Simulation summary

Q: What does r2SCAN+U give for NaNiF3 (space group Pnma) (at 300 K)?
A: The phonon frequency at 50% of cumulative κ_lat (grain size 100 nm) is 78 cm⁻¹ and the phonon frequency at 90% of cumulative κ_lat (grain size 100 nm) is 310 cm⁻¹.